DFT results

HSE06 on r²SCAN geometries predicts that crystalline germanium (Fd-3m) doped to 1.4×10²¹ cm⁻³ with substitutional indium (3.12 atomic percent) (periodic charge-neutral doping, pristine r2SCAN lattice constants, SOC not included, using the L-valley conduction band edge) (remark: not checked against measurements; the band edge that is followed isn't the host's outermost in this method) has a calculated band gap of the undoped host of 0.733 eV.